We ran DFT-r2SCAN on Y3GaN (space group Pm-3m) and found that its r2SCAN square-wire resistivity ρ (w = 8 nm, T = 300 K, any SOC correction included) is 54.8 micro-ohm cm, its r2SCAN Drude scattering time τ of electrons at room temperature, including any SOC correction is 17.2 fs, its phonon contribution to the resistivity at 77 K from Ziman's formula with the r2SCAN functional and any spin-orbit coupling (SOC) correction is 3.85 micro-ohm cm, its ω_p (r2SCAN + SOC correction, if any) is 3.25 eV, its relative temperature coefficient of the electron-phonon resistivity, d(ln ρ)/dT, at room temperature is 0.383 % per K and its resistivity anisotropy ρ_max/ρ_min (r2SCAN, with any spin-orbit correction) is 1.00.
We ran DFT-r2SCAN on D019 Ti3In (space group P63/mmc) and found that its r2SCAN square-wire resistivity ρ (w = 8 nm, T = 300 K, any SOC correction included) is 58.9 micro-ohm cm, its r2SCAN Drude scattering time τ of electrons at room temperature, including any SOC correction is 13.5 fs, its phonon contribution to the electrical resistivity at 77 K (Ziman formula) is 9.51 micro-ohm cm, its ω_p (r2SCAN + SOC correction, if any) is 2.24 eV, its temperature coefficient of the phonon-limited resistivity at room temperature (r2SCAN, with any spin-orbit correction) is 0.372 % per K and its resistivity anisotropy ρ_max/ρ_min (r2SCAN, with any spin-orbit correction) is 2.31.
When Pr2GeAs (space group Cmcm) is calculated with DFT-r2SCAN, the r2SCAN square-wire resistivity ρ (w = 8 nm, T = 300 K, any SOC correction included) is 75.0 micro-ohm cm, the r2SCAN Drude scattering time τ of electrons at room temperature, including any SOC correction is 11.4 fs, the phonon contribution to the resistivity at 77 K from Ziman's formula with the r2SCAN functional and any spin-orbit coupling (SOC) correction is 13.09 micro-ohm cm, the ω_p (r2SCAN + SOC correction, if any) is 2.50 eV, the temperature coefficient of the phonon-limited resistivity at room temperature (r2SCAN, with any spin-orbit correction) is 0.349 % per K and the electrical resistivity anisotropy ratio (max/min) is 1.77.
We ran DFT-r2SCAN on Y2AsSe (space group R-3m) (spin-orbit: if heavy) and found that its r2SCAN square-wire resistivity ρ (w = 8 nm, T = 300 K, any SOC correction included) is 39.2 micro-ohm cm.